Calculated properties

[r2SCAN+SOC] Bi₂HgFr₄ [R3̄m]: r²SCAN bandgap including SOC = 0.27 eV
[r2SCAN+SOC] ice XI (water): r²SCAN bandgap including SOC = 6.18 eV; vs experiment: H2O (ice, P63/mmc): optical gap 7.4 eV (ultraviolet absorption edge)
[r2SCAN+SOC] kyanite-type Al2GeO5 [P-1]: r²SCAN bandgap including SOC = 4.86 eV
[r2SCAN+SOC] ScKO₂ [P6₃/mmc]: r²SCAN bandgap including SOC = 4.28 eV